First-principles data

## pristine Mo(110), band of the symmetric C-H stretch of CH2 bonded to C and Ru (mixed with the antisymmetric C-H stretch of CH3 bonded to C; 2 modes per cell) at the reacting site after the step Ru(dmbd)(CO)3 → Ru(dmbd)(CO)2* + CO* (dmbd = 2,3-dimethylbutadiene), A_cell = 1.1 nm²
r2SCAN+rVV10 results
remark: the product may have lower forms
average length of the stretching bonds: 1.085 Å
Cartesian harmonic force constant k coupling the two atoms along their bond: 32.2 eV/Å²

## beta-Si3N4, Al-C pair (Al_Si–C_Si), net spin moment: 0 μB for charge -1, 1 μB for charge -2
HISS results
remark: the pair isn't bound at some charges; such barriers missed their lab check, and real ones can be far lower
classical thermal barrier for electron capture from the 1D configuration-coordinate model, starting charge state -1: 0.19 eV